Computed values

* SnSeS [Imma, #74]: DFT-PBE (remark: doubtful: it includes the strain energy of another functional's geometry) formation energy per atom -0.29 eV per atom